Calculated properties

Formula  Case  Functional  Remark  Result
gaseous NiCl2(PH3)  name: dichloro(phosphine)nickel  G0W0@ωB97X-D3(BJ)//ωB97X-D3(BJ)  not checked against measurements  E_B of occupied level 25 (numbered from the HOMO, degenerate levels grouped) 22.8 eV; E_B of occupied level 26 (numbered from the HOMO, degenerate levels grouped) 23.9 eV
gaseous Pd(acac)  name: (acetylacetonato)palladium  G0W0@ωB97X-D3(BJ)//ωB97X-D3(BJ)  not checked against measurements  E_B of occupied level 25 (numbered from the HOMO, degenerate levels grouped) 23.7 eV; E_B of occupied level 26 (numbered from the HOMO, degenerate levels grouped) 24.4 eV; E_B of occupied level 27 (numbered from the HOMO, degenerate levels grouped) 31.2 eV
gaseous Ru(MeCp)(dmpd)  name: (2,4-dimethylpentadienyl)(methylcyclopentadienyl)ruthenium  G0W0@ωB97X-D3(BJ)//ωB97X-D3(BJ)  not checked against measurements  E_B of occupied level 25 (numbered from the HOMO, degenerate levels grouped) 22.3 eV; E_B of occupied level 26 (numbered from the HOMO, degenerate levels grouped) 22.3 eV; E_B of occupied level 27 (numbered from the HOMO, degenerate levels grouped) 23.8 eV; E_B of occupied level 28 (numbered from the HOMO, degenerate levels grouped) 24.4 eV; E_B of occupied level 29 (numbered from the HOMO, degenerate levels grouped) 25.7 eV; E_B of occupied level 30 (numbered from the HOMO, degenerate levels grouped) 26.8 eV